Calculated properties

adsorbed CH$_{2}$CC on Al/Ni-terminated NiAl(110) | rev-vdW-DF2 | shortest bond from adsorbate C to surface Ni 1.94 Å | shortest bond from adsorbate C to surface Al 1.97 Å | longest C-C bond length within the adsorbate 1.39 Å | longest C-H bond length within the adsorbate 1.10 Å
CF$_{2}$ on clean Ni(111), 1.20 intact molecules per nm² | vdW-DF2 | shortest bond from adsorbate C to surface Ni 1.94 Å
CCN adsorbed on Ni-terminated δ-Ni2Si(100) (axes b < a < c) | rev-vdW-DF2 | shortest bond from adsorbate C to surface Ni 1.88 Å | shortest bond from adsorbate C to surface Si 1.98 Å | shortest bond from adsorbate N to surface Ni 1.99 Å | C-C bond length within the adsorbate 1.38 Å | C-N bond length within the adsorbate 1.21 Å